With PBEsol, we obtain for a substitutional Ir impurity at the Ru site (next to 8 Ru and 4 Ta) in NbRu₆Ta [P4/mmm, No. 123] (1 of 24 replaced) a substitution energy of -0.8 eV.

With r²SCAN, we obtain for a substitutional Ge impurity at the Sb site in CdSb-type zinc monoantimonide (1 of 16 replaced) a substitution energy of 0.8 eV.

With PBE+D3(BJ), we obtain for a substitutional Nb impurity at the Ta site in S₄TaW [P3̄m1, No. 164] (1 of 6 replaced) a substitution energy of 0.0 eV.

With PBEsol, we obtain for a substitutional Nb impurity at the Sn site in cubic barium stannate (1 of 8 replaced) (remark: doubtful) a substitution energy of -3.7 eV.

With r²SCAN, we obtain for a substitutional Li impurity at the Hg site in CdHgS₂Se₂Zn₂ [Pm, No. 6] (1 of 4 replaced) a substitution energy of -1.3 eV.

Calculations on a substitutional Pt impurity at the Pd site in ThCr2Si2-type As₂BaPd₂ [I4/mmm, No. 139] (1 of 10 replaced) with PBEsol yield a substitution energy of 0.2 eV.

Calculations on a substitutional Ru impurity at the Co site in Be₂CoMn [Fm3̄m, No. 225] (1 of 8 replaced) with PBE (remark: doubtful: it includes the strain energy of another functional's geometry) yield a substitution energy of 0.3 eV.

With PBE+D3, we obtain for a substitutional S impurity at the Cl site in halite (sodium chloride) (1 of 16 replaced) (remark: doubtful: it includes the strain energy of another functional's geometry) a substitution energy of 3.5 eV.

Calculations on a substitutional Bi impurity at the Se site (6-fold site) in a sheet of LiSbSe₂ (1 of 16 replaced) with PET-MAD-S 1.6 (machine-learned potential) yield a substitution energy of 2.2 eV.

Calculations on a substitutional Ti impurity at the Sn site (site 2 of 3) in GeO₈Sn₃ [P2, No. 3] (1 of 6 replaced) with LDA yield a substitution energy of -4.7 eV.

With PET-MAD-S 1.6 (machine-learned potential), we obtain for a substitutional P impurity at the Se site in Cu₃SSe₂ [Cmcm, No. 63] (1 of 12 replaced) a substitution energy of 0.5 eV.

Calculations on a substitutional In impurity at the Sn site in dolomite-type B₂O₆SnSr [R3̄, No. 148] (1 of 4 replaced) with PBE yield a substitution energy of 2.1 eV.